r2SCAN predicts that GaPtSm (Pnma, No. 62) has a 4p-projected electron count per Ga site in the occupied bands of 2.2 and an occupied Ga 4p band centre relative to EF of -2.82 eV.
r²SCAN+rVV10 predicts that HgAg2IBr3 (Cm, No. 8) has a 4d-projected electron count per Ag site in the occupied bands of 9.9, an occupied Ag 4d band center relative to the valence band maximum of -2.62 eV, a 5d-projected electron count per Hg site in the occupied bands of 10, an occupied Hg 5d band center relative to the valence band maximum of -6.56 eV, a 5p-projected electron count per I site in the occupied bands of 5.3 and an occupied I 5p band center relative to the valence band maximum of -2.34 eV.
r2SCAN gives body-centered tetragonal Pa a 6d-projected electron count per Pa site in the occupied bands of 2.8, an occupied Pa 6d band centre relative to EF of -1.84 eV, a 5f-projected electron count per Pa site in the occupied bands of 1.6 and an occupied Pa 5f band centre relative to EF of -0.91 eV.
r²SCAN+rVV10 gives ScMgRbTe3 (P21/m, No. 11) a 4p-projected electron count per Rb site in the occupied bands of 6.0, an occupied Rb 4p band center relative to the valence band maximum of -11.27 eV, a 3d-projected electron count per Sc site in the occupied bands of 1.6, an occupied Sc 3d band center relative to the valence band maximum of -1.86 eV, a 5s-projected electron count per Te site in the occupied bands of 1.8 and an occupied Te 5s band center relative to the valence band maximum of -10.38 eV.
r2SCAN gives Na4CdU3N8 (R-3m) a 4d-projected electron count per Cd site in the occupied bands of 10, an occupied Cd 4d band center relative to the valence band maximum of -7.75 eV, a 6d-projected electron count per U site in the occupied bands of 2.0, an occupied U 6d band center relative to the valence band maximum of -3.11 eV, a 5f-projected electron count per U site in the occupied bands of 2.6 and an occupied U 5f band center relative to the valence band maximum of -1.67 eV.
r2SCAN predicts that CsAg(SeO4)2 (C2/m) has a 2p-projected electron count per O site in the occupied bands of 4.8 and an occupied O 2p band center relative to the valence band maximum of -2.15 eV.
r2SCAN predicts that Pd3NiTi2HfAs4 (Pm, No. 6) has a 5d-projected electron count per Hf site in the occupied bands of 3.0, an occupied Hf 5d band centre relative to EF of -3.30 eV, a 3d-projected electron count per Ti site in the occupied bands of 2.9, an occupied Ti 3d band centre relative to EF of -2.28 eV, a 3d-projected electron count per Ni site in the occupied bands of 8.9 and an occupied Ni 3d band centre relative to EF of -2.19 eV.
r2SCAN gives AuAgTiZr (P4mm, No. 99) a 4d-projected electron count per Zr site in the occupied bands of 3.2, an occupied Zr 4d band centre relative to EF of -1.91 eV, a 3d-projected electron count per Ti site in the occupied bands of 2.9, an occupied Ti 3d band centre relative to EF of -1.20 eV, a 4d-projected electron count per Ag site in the occupied bands of 9.7 and an occupied Ag 4d band centre relative to EF of -5.23 eV.